Computed values

Boltzmann equation in the hybrid HSE06, with Ge's mass set to 28.1 gives ordered Ge0.125Si0.875 (space group P-43m, no. 215) (temperature: 300, mass of: Ge, mass: 28.1) an orientationally averaged κph at T = 300 K from the BTE with HSE06 force constants and an artificial mass for one element of 146.98 W/(m K), a largest principal value of the HSE06 BTE lattice thermal conductivity tensor at 300 K after mass substitution on one element of 146.98 W/(m K), a lattice thermal conductivity along the least conductive direction at 300 K (BTE, HSE06, atomic mass of one element changed) of 146.98 W/(m K), a phonon thermal conductivity anisotropy (highest/lowest direction) at 300 K from the Boltzmann equation in HSE06, with mass substitution on one element of 1.00, a HSE06-BTE mean phonon thermal conductivity κph at 300 K with no isotope disorder and the mass of one element substituted of 156.90 W/(m K) and a mean frequency-normalised phonon broadening at 300 K from HSE06 Boltzmann transport with one element's atomic mass artificially changed of 0.30 %.

r²SCAN predicts that Ta3Al2C (space group P4132) has an electron-phonon resistivity at 300 K of 70.3 μΩ cm.

r²SCAN gives Si2BP (space group R3m, no. 160) a cell volume per atom of 15.8 Å³/atom.

r²SCAN gives MgP2 (magnesium phosphide) (space group I4_122, no. 98) an enthalpy of formation of -0.47 eV atom⁻¹.

r²SCAN predicts that intermetallic TiTcSn4 (space group I4/mcm, no. 140) has a maximum local moment m_max of 0.92 μ_B, a magnetic polarization J of 0.00 T, a modulus of the electron spin polarization P(EF) of 0.00 % and an energy advantage of parallel spin alignment over the best alternative arrangement of -33 meV per magnetic atom.

G0W0 with spin-orbit coupling gives SrSiO3 (space group Pm-3m) a computed Eg of 5.87 eV.

HSE06 predicts that R-niobia (temperature: 300) has a largest eigenvalue of the κl tensor at 300 K (HSE06 + BTE) of 11.96 W/(m K), a mean lattice contribution to the thermal conductivity at 300 K with all elements monoisotopic (Boltzmann equation, HSE06) of 10.23 W/(m K), a 4ph share of the total scattering rate of heat-carrying phonons at 300 K (HSE06 phonon BTE) of 8.1 %, a Λ50 at 300 K (phonon BTE, HSE06) of 28.0 nm, a lattice contribution to the a-axis thermal conductivity at 300 K (HSE06 + BTE) of 8.07 W/(m K) and a BTE-calculated LTC along the b axis at 300 K using HSE06 of 11.96 W/(m K). As measured, Nb2O5 (amorphous) has a thermal conductivity of 1.1 W/(m K) (film, 298 K, after heating to 500 C, picosecond thermoreflectance).

r2SCAN+rVV10 gives BiScS3 (bismuth scandium sulfide) (space group R3c, no. 161) a κph,a (300 K, r2SCAN BTE) of 2.40 W/(m K), a b-axis κl at T = 300 K obtained by solving the BTE with the r²SCAN functional of 2.40 W/(m K), a lattice thermal conductivity along [001] at 300 K obtained by solving the BTE with r2SCAN force constants of 2.98 W/(m K), a mean free path above which phonons carry half of the heat at 300 K (Boltzmann transport, r²SCAN) of 59.5 nm, an average LTC at 300 K excluding isotope scattering, from r2SCAN Boltzmann transport calculations of 2.59 W/(m K) and a relative weight of four-phonon processes in the scattering of heat-conducting phonons at 300 K (r2SCAN Boltzmann transport) of 8.7 %.